First-principles data

compound & symmetry & system & method & remark & result \\
\hline
Br$_2$GeI & C2/m & - & rev-vdW-DF2 & - & volume 37.8 Å³ per atom \\
HfTiNbGa & P4mm & - & PBEsol & - & density of states within about 0.2 eV of the Fermi level 0.994 states/eV per atom; mean Fermi velocity 3.410 10⁵ m/s; shear modulus (Hill average) 47.44 GPa; Young's modulus (Hill average) 127.1 GPa; elastic constant C11 173.0 GPa; elastic constant C12 130.7 GPa \\
manganese mononitride & I4/mmm & (001)-plane biaxial strain: +2%, cell clamped out of plane & HSE06 & - & net moment 0.00 μB per atom \\
rhenium hexachloride & P-31m & -1% isotropic strain within the (0001) plane & rev-vdW-DF2 & - & volume 23.2 Å³ per atom \\
CoGePt$_3$Si$_3$ & Pm & - & r²SCAN & - & shortest distance from Co to its first shell of neighbours 2.320 Å; longest distance from Co to its first shell of neighbours 2.987 Å \\
Cd$_3$PbS$_3$Se & Amm2 & - & HSE06 & - & theoretical band gap 1.61 eV \\
AlNi$_2$PtSc$_4$ & R-3m & (0001)-plane biaxial strain: -1.5%, cell clamped out of plane & SG4 & - & density of states within about 0.2 eV of the Fermi level 0.688 states/eV per atom; energy relative to the unstrained cell 6.773 meV/atom; mean in-plane stress, positive in tension -4.272 GPa \\
C11H15CuCl2N2O2 & P1 & at 4 GPa & rVV10 & doubtful: the cell isn't fully relaxed & hole mass (harmonic mean over directions) 3.513 m_e \\
Cd2Zn3Se5 & I-4m2 & - & HSE06 & doubtful: it includes the strain energy of another functional's geometry & energy of formation -0.81 eV per atom \\
Mn$_4$NbW & P-3m1 & +3% isotropic strain within the (0001) plane & LDA & doubtful: the average over energy may be far from the value at the Fermi level itself, and can even change the other way & density of states within about 0.4 eV of the Fermi level 1.492 states/eV per atom \\
HfTe$_6$TiZr & Cm & under uniaxial strain of +1% in the [010] direction & r2SCAN+D3(BJ) & - & longest distance from Zr to its first shell of neighbours 2.907 Å; mean transverse strain -0.243 % \\
CaCo2As2 & I4/mmm & - & PBEsol & - & net moment 0.24 μB per atom \\
C6H11NO2 & P-1 & +1.5% uniaxial strain along [010], other dimensions held & r2SCAN+D3(BJ) & doubtful: a label or description may not fit the structure that was computed & mean electron mass 2.36 electron masses \\
LaNiO2 & P4/mmm & at 10 GPa & MACE-MPA-0 (machine-learned potential) & - & volume 12.5 Å³ per atom \\
Mg2Hf2SbAs & Cmcm & +1% biaxial strain in the (001) plane & r²SCAN & - & density of states within about 0.4 eV of the Fermi level 0.402 states/eV per atom; energy relative to the unstrained cell 2.680 meV/atom; mean in-plane stress, positive in tension 1.935 GPa \\
Ag$_2$CdGeS$_3$Te & Pc & - & HSE06 & - & theoretical band gap 1.54 eV \\